Calculated properties

Within DD-PBE0, interstitial O in amorphous InGaZnO4 of low density (4.75 g/cm³) (at a site where it rests at charge 0 as a peroxide ion, with O bonded to In at 2.17 Å, In at 2.25 Å, and O bonded to Zn at 2.09 Å, In at 2.16 Å) (remark: a learned potential made the glass; not checked against measurements, and a related check on crystals missed; a single hole may be bound too weakly; one site in one model; includes a lasting rearrangement of the glass) is found to have an effective electron–electron correlation energy U of -1.16 eV.
Within HSE06 on r2SCAN geometries, an In atom (neighbours O at 2.09, 2.09, 2.14, 2.25 and 2.41 Å; nearest metal Ga at 3.13 Å; 4.89 Å from the defect) at an O vacancy (charge +1; the missing O was bonded to 3 Ga; nearest metals Ga at 1.8 Å, Ga at 2.0 Å, Ga at 2.2 Å, Zn at 2.9 Å and Ga at 2.9 Å) in amorphous In-Ga-Zn oxide (In:Ga:Zn = 1:4:1) (remark: a learned potential made the glass; it may ionize in a larger cell; this form is never the stable one in HSE06) is found to have a l = 0 component of the spin population in the atom's PAW augmentation sphere of 0.003 electrons, a p contribution to the atom's net spin in its projector augmented-wave (PAW) sphere of 0.000 electrons and a d-orbital spin population in the atom's PAW sphere of 0.000 electrons.
Within RPBE on rescaled r2SCAN geometries, one Cl atom captured by the Sc monovacancy in ScAl (Pm-3m) (Cl coordination: 1 Al + 4 Sc, one Al relocated (Al site → Sc site)) (remark: not checked against measurements) is found to have an interstitial Cl–vacancy binding energy without zero-point correction (positive = attractive) of 1.09 eV and an energy released when the vacancy captures an interstitial Cl atom (positive if exothermic, with r²SCAN zero-point correction) of 1.10 eV.
Within transition-state theory on rev-vdW-DF2//r2SCAN+rVV10, the reaction HfCp(NMe2)3 → C11H22HfN3* + H* (by C-H scission; HfCp(NMe2)3 = (cyclopentadienyl)tris(dimethylamido)hafnium) at a full inhibitor layer of 1-hexyne (bound by BuCCH → C6H9* + ½ H2; 5.4 per nm²), less one molecule per cell, on clean tungsten (110) surface (10 Pa gas pressure, 1.48 nm² cell) (remark: not checked against measurements; a product has no bond to the surface, and might desorb; an unconfirmed saddle; with estimated vibrations) is found to have a log10 of the site-normalized net reaction rate in s⁻¹ at 150 °C, with competing channels neglected of -31.6, a log10 of the site-normalized net reaction rate in s⁻¹ at 250 °C, with competing channels neglected of -27.0 and a log10 of the site-normalized net reaction rate in s⁻¹ at 350 °C, with competing channels neglected of -23.7.
An F atom (bonded to C; 2.2 Å above the adsorbate-free surface's top heavy atom; one of 3 alike) of intact adsorbed hexafluoroacetylacetone (enol) on β-Si3N4(0001) termination carrying 6.0 NH2 + 6.0 NH per nm² (0.67 nm⁻² coverage) was studied in PBEsol ΔSCF on r2SCAN+rVV10 geometries (remark: not checked against measurements; at best metastable, as a reacted form is lower), where its F 1s core-level shift vs. C-bonded F lying 1.35 Å from its non-hydrogen neighbour in gaseous Hhfac equals -3.16 eV.
Within PBE0-D3(BJ), the gas-phase reaction Al(OiPr)3 + NH3 → Al(NH2)(OiPr)2 + iPrOH is found to have a modulus of the imaginary harmonic frequency of the transition structure of 969 cm⁻¹, a TS N-H bond distance (cleaving bond) of 1.413 Å, a TS Al-O bond distance (cleaving bond) of 1.874 Å, a forming O-H bond length in the transition state of 1.143 Å and a forming Al-N bond length in the transition state of 1.901 Å.
Within r2SCAN+rVV10, the reaction Si-C + HF → Si-F + H-C of one molecule with one Si-C bond in a-SiOC (9 at.% C, H-free, Si42C10O64 supercell) (at one 1.89 Å bond picked as typical, with the attacked Si bonded to 2 O and 2 C, and the leaving C to 4 Si at angles of 82°, 112° and 120° to the bond, with the molecule beside it, before it reacts) (remark: the glass is a bond-switching model) is found to have a partial charge of the attacked silicon from Bader analysis of 3.04 e, a Bader charge on the leaving C atom of -2.74 e, a Bader charge of the fluorine from the molecule of -0.79 e and a Bader charge on the transferred H atom of 0.76 e.
Within rev-vdW-DF2, an adatom of In on free-standing monolayer phosphorene (remark: depends on the cell's size; a carrier spreads over the cell; not checked against measurements) is found to have a neutral-state formation energy with the In chemical potential set to elemental solid In of 0.53 eV.
Substitutional Mg on the Hf site in monoclinic hafnia (P2_1/c) ([defect] = 1×10²⁰ cm⁻³, q = -2, ignoring scattering from mobile carriers) was studied in r2SCAN + T-matrix and Boltzmann transport (remark: this method missed its lab check on dopants that give free carriers; the host's anharmonic force constants fit less well than usual), where its mean inverse phonon lifetime at 1.5 THz from the defect mass difference alone equals 0.75 ns⁻¹, its mean inverse phonon lifetime at 2 THz from the defect mass difference alone equals 2.3 ns⁻¹, its mean inverse phonon lifetime at 3 THz from the defect mass difference alone equals 13 ns⁻¹, its mean inverse phonon lifetime at 4 THz from the defect mass difference alone equals 38 ns⁻¹, its mean inverse phonon lifetime at 6 THz from the defect mass difference alone equals 51 ns⁻¹ and its mean inverse phonon lifetime at 8 THz from the defect mass difference alone equals 18 ns⁻¹.
Within ωB97M-V//ωB97X-D3(BJ), gaseous ZrCl3I (name: trichloroiodozirconium) is found to have a Zr 4d contribution to the orbital occupied by the extra electron at the optimized anion geometry of 70 %, a Cl 3p contribution to the orbital occupied by the extra electron at the optimized anion geometry of 11 %, an I 5p contribution to the orbital occupied by the extra electron at the optimized anion geometry of 6 %, a Zr 5s contribution to the orbital occupied by the extra electron at the optimized anion geometry of 4 %, a portion of the geometry-optimised anion's extra-electron orbital falling outside the shells occupied in the free atoms of 9 % and an RMS radius of the excess-electron orbital in the relaxed anion of 1.7 Å.
Within LC-ωPBE-D3(BJ)/SMD//B3LYP-D4, the aqueous cleavage of the B-N bond of B(OH)2-NHB(NH2)2 (a cluster model of boron nitride) by H3PO4 (3 further explicit waters, etchant at 1 mol/L, associative path) (remark: this method missed its lab check; the change with temperature is unreliable) is found to have a log10 k (Eyring, per bond, k in s⁻¹, 80 °C, 1 M etchant) of 5.2 and a log10 k (Eyring, per bond, k in s⁻¹, 160 °C, 1 M etchant) of 4.5.
dissociation of adsorbed SiCl3F into SiCl2F* and Cl* on Si-terminated TaSi2(10-12) was studied in r2SCAN+rVV10//rev-vdW-DF2 (remark: the same calculation in rev-vdW-DF2 missed its lab check), where its energy barrier for the surface reaction from the adsorbed initial state equals 0.63 eV and its E_TS relative to the gas-phase reactant equals 0.23 eV.
Within r2SCAN meta-GGA, a Si dangling bond (backed by three C) near the interface of nitrided SiO2 on the polar faces of 4H-SiC (0.7 Å into the 4H-SiC from interface 1, the Si face, (0001), of 4H-SiC against nitrided SiO2, total charge 0, reaction: Si• + HF → Si-F + H) (remark: one path at one site in one model; not checked against measurements) is found to have a ΔE_TS vs. DB⁰ + HF(g) of 0.91 eV and a ΔE of reaction, isolated reactants to isolated products of -0.58 eV.
Substitutional Sn on the Si site neighboring an O self-interstitial in quartz (silica) (P3_221) (q = +2, S = 1, approximate C1 symmetry) was studied in DD-PBE0 on HSE06 geometries (remark: such values missed their lab check; not corrected for spin contamination), where its electron spin dipole-dipole part of the fine-structure parameter D equals 64703 MHz and its magnitude of the spin-spin contribution to the fine-structure parameter E equals 231 MHz.
Within r2SCAN molecular dynamics, the recoil ejection of SiH from the surface of hydrogen-modified silicon (100) (starting surface: clean, p(2×2) asymmetric dimers, amount added: 5.1 atoms/nm²) (single 9.696 eV recoil event, entire SiH fragment knocked perpendicularly away from the surface, initially held by 3 Si–Si bonds with its Si atom 1.39 Å lower than the highest atom, lateral cell area 1.18 nm², 0 K) is found to have a potential energy change at 75.12 fs of 7.30 eV, a potential energy change at 93.74 fs of 7.27 eV and a potential energy change at 115.68 fs of 7.44 eV.
Within optB88-vdW//rev-vdW-DF2, the reaction Ru(C6H6)(chd)* → Ru(C6H6)* + chd* on Ru(0001) precovered with 7.5 H per nm² (1.59 nm² cell, chd: 1,3-cyclohexadiene) (remark: the same calculation in rev-vdW-DF2 missed its lab check on clean surfaces' barriers; only an estimate, as no saddle converged) is found to have an energy barrier for the surface reaction from the adsorbed initial state of 3.23 eV and an E_TS relative to the gas-phase reactant of 1.69 eV.
An O atom (bonded to 1 Ga and 2 Zn; 2.89 Å from the defect) at an O vacancy holding one H (charge -1; as H on metal; the missing O was bonded to 1 In and 2 Zn; nearest metals Zn at 1.8 Å, In at 2.1 Å, Zn at 2.8 Å, Zn at 2.8 Å and Zn at 3.0 Å) in non-crystalline In–Ga–Zn oxide with [In]:[Ga]:[Zn] = 1:3:6 was studied in r2SCAN meta-GGA (remark: such values missed their lab check; a learned potential made the glass; it may ionize in a larger cell; metals trap two of the electrons, and in HSE06 such forms are almost never as stable as charge +1), where its C_Q(¹⁷O) equals 2.22 MHz and its EFG asymmetry parameter η equals 0.54.
the gas-phase atomization of FeCl to Fe + Cl was studied in r2SCAN-D4//ωB97X-D3(BJ) (remark: not checked against measurements; a ground state's spin is unsure), where its bond strength (BDE, 0 K) equals 3.89 eV.
A Zn atom (bonded to 5 O; 3.93 Å from the defect) at an O vacancy (charge +2; the missing O was bonded to 2 Ga and 1 Zn; nearest metals Zn at 2.7 Å, Ga at 2.7 Å, Ga at 3.1 Å, Zn at 3.7 Å and Ga at 3.8 Å) in gallium zinc oxide (amorphous, 1 Ga per 1 Zn) was studied in r2SCAN meta-GGA (remark: not checked against measurements; a learned potential made the glass; without the cell's charged background, about 0.2 eV higher per unit of positive charge; with the core hole its sign may differ), where its initial-state contribution to the Zn 1s binding energy shift from the average over Zn atoms in the defect-free film equals -0.31 eV and its Zn 1s binding energy shift without final-state effects, relative to the same atom in the absence of the defect equals -0.13 eV.
SiO adsorbed on NiSi(111) exposing both Ni and Si atoms was studied in rev-vdW-DF2, where its change in zero-point energy upon adsorption equals 0.07 eV, its net charge of the adsorbed species by Bader analysis equals -0.81 e, its ΔΦ (after minus before adsorption) at one adsorbate per 1.16 nm² equals 0.10 eV and its largest harmonic frequency of the adsorbed species equals 740 cm⁻¹.
Within r2SCAN+rVV10, the reaction CH3Cl(g) → CH3* + Cl* (dissociative adsorption) at two neighbouring top atoms (bare C and bare C) on 4H-SiC(000-1) that is otherwise covered with H (0.98 nm² surface cell) is found to have a R(C-C) in the transition-state geometry, new bond of 3.26 Å, a d(Cl–C) at the TS (bond formed) of 1.84 Å, a TS bond length of the C–Cl bond that is cleaved of 2.17 Å and a ν_i(TS), lower bound of 634 cm⁻¹.
An In atom (bonded to 6 O; 2.75 Å from the defect) at interstitial H (charge -1; as a hydroxyl; nearest metals Zn at 2.4 Å, Zn at 2.5 Å, In at 2.7 Å, Zn at 2.8 Å and Zn at 3.3 Å) in non-crystalline In–Ga–Zn oxide with [In]:[Ga]:[Zn] = 1:1:2 was studied in LAK on r2SCAN geometries (remark: such values missed their lab check, which had only other elements; a learned potential made the glass; metals trap two of the electrons, and in HSE06 such forms are almost never as stable as charge +1; includes a lasting rearrangement of the glass), where its ¹¹⁵In quadrupolar coupling constant C_Q equals -195 MHz.
wz-Ga0.75Sc0.25N with a cation-site Lu concentration of 4.17% (zero stress, one Ga34Sc12Lu2N48 special quasirandom structure (SQS)) was studied in r2SCAN meta-GGA (remark: not checked against measurements), where its unit-cell edge length a equals 3.297 Å and its lattice constant c equals 5.215 Å.
Substitutional Fe on the Al site in α-aluminum oxide (charge +2, spin 3/2, about C3 symmetry, nucleus: Al with 6 O at 1.82 to 2.03 Å, 2.68 Å from the atom with the most spin) was studied in HSE06 hybrid DFT, where its quadrupole coupling constant C_Q(²⁷Al) equals 6.25 MHz, its EFG asymmetry parameter η equals 0.00, its net unpaired spin inside the atomic Voronoi polyhedron equals 0.003 electrons, its local s-channel spin population (PAW-sphere projection) equals 0.001 electrons, its l = 1 component of the spin population in the atom's PAW sphere equals 0.001 electrons and its d-orbital spin population in the atom's PAW sphere equals 0.001 electrons.